cubic BN, substitutional C impurity at the B site neighboring a substitutional Mg impurity at the B site (C<sub>B</sub>–Mg<sub>B</sub>), charge +1, spin 1/2, about Cs symmetry, nucleus: B with 4 N at 1.53 to 1.57 Å, 1.53 Å from the atom with the most spin, mean of 2 alike by hybrid DFT (HSE06) (remark: in a test radical the isotropic part was over 25% off the all-electron value) → smallest-magnitude principal value of the ¹¹B hyperfine tensor -14.9 MHz, boron-11 HFC principal value (second largest in magnitude) -18.5 MHz, ¹¹B principal hyperfine component A<sub>zz</sub> (largest in magnitude) -21.3 MHz, core-polarization contribution to the ¹¹B isotropic hyperfine coupling constant 0.89 MHz